First-principles data

r2SCAN gives orthorhombic Nb$_{5}$W [Cmmm, No. 65] a cell volume per atom of 17.6 Å^3/atom. a learned potential, quasi-harmonic to first order, on a structure that the potential relaxed and DFT didn't predicts that cubic CaGe$_{12}$Pt$_{4}$ [Im-3, No. 204] has an α$_{c}$ (300 K, MLIP) of 8.8 ×10⁻⁶ K⁻¹. r2SCAN gives monoclinic Ca$_{3}$In$_{2}$N$_{4}$ [C2/m, No. 12] a static ε$_{r}$ of 22.2. r2SCAN+rVV10 gives Si2(CN2)N2 [Aea2] an E$_{form}$ of -0.80 eV/atom. r2SCAN gives monoclinic Ir$_{3}$O$_{8}$ [P2/m, No. 10] a width of the hyperbolic energy window of 0.00 eV, a metric chroma (C*) of 29, a L* of 61, a color coordinate a* of 15, a CIELAB yellow-blue coordinate b* of 25 and a lowest of the three principal plasma energies of 1.42 eV. r2SCAN gives monoclinic PSiTc [C2/m, No. 12] a net spin moment of 0.00 μB per atom. optB86b-vdW gives monoclinic SnI$_{2}$ (tin diiodide) [C2/m, No. 12] a crystallographic density D$_{x}$ of 5.01 g/cm³ and an energy relative to competing phases of 22 meV atom⁻¹. As measured, it has a density of 5.285 g/cm³. r2SCAN+D4 predicts that hexagonal NOF$_{3}$ (nitrogen oxide trifluoride) [P6$_{3}$mc, No. 186] has an E$_{form}$ of -0.57 eV/atom.